At the HSE06 hybrid DFT level, the vacancy-Li pair (V$_\text{Si}$–Li$_\text{i}$) in α-quartz silicon(IV) oxide [P3$_2$21] (charge -2, spin 1/2, about C1 symmetry, nucleus: O with 1 Si at 1.60 Å and 1 Li at 1.89 Å, with the most spin) (remark: HSE06, which gave the structure, may spread the hole too far) shows a net p spin on the atom (in its PAW sphere) of 0.513 electrons.
At the HSE06 hybrid DFT level, Sn at the Hf position in monoclinic hafnium(IV) oxide (charge -1, spin 1/2, about C1 symmetry, nucleus: O with 3 Hf at 2.11 to 2.20 Å and 1 Sn at 2.37 Å, 2.37 Å from the atom with the most spin) (remark: this charge is never the stable one) shows a net p spin on the atom (in its PAW sphere) of 0.036 electrons.